{"formula": "monoclinic RbUO3Cl", "sg": "P2_1/m, monoclinic", "xc": "r²SCAN", "bulk modulus [GPa]": 27}